Ti at the fcc Rh Σ5 (210)[001] symmetric tilt GB (substituting for Rh 1.1 Å from the boundary plane, one solute atom per 0.81 nm²) was studied in r2SCAN (remark: this method missed its lab check), where its energy change on moving the solute from a substitutional site in bulk Rh to the segregation site equals -0.04 eV.